Calculated properties

formula, symmetry, theory, result
Pt2CuIn, P4/mmm, r2SCAN, density of states within about 0.2 eV of the Fermi energy 0.249 states/eV per atom; ⟨v_F⟩ 6.502 10⁵ m/s
B3N2P, P3m1, PBEsol, density of states within about 0.2 eV of the Fermi energy 0.064 states/eV per atom; shear modulus (VRH average) 188.8 GPa; Young's modulus E in the Hill approximation 453.4 GPa; C11 462.7 GPa; C12 76.64 GPa; C13 146.0 GPa